Calculated properties

Within HSE06 ΔSCF on r2SCAN geometries, a Zn atom (with a share of the trapped electrons; neighbours O at 1.91 and 2.03 Å; nearest metal Ga at 2.50 Å; 1.75 Å from the defect) at an O vacancy (charge 0; the missing O was bonded to 1 Ga and 3 Zn; nearest metals Zn at 1.7 Å, Ga at 1.8 Å, Zn at 2.2 Å, Zn at 3.3 Å and Zn at 3.5 Å) in InGaZnO₄ in a low-density amorphous state at 5.53 g/cm³ (remark: not checked against measurements; a learned potential made the glass) is found to have a zinc 2p core-level binding energy minus its mean value in the film without defects of 0.05 eV.